MgBeTe2 (space group I-42d) | r²SCAN+rVV10 | energy of formation: -0.71 eV per atom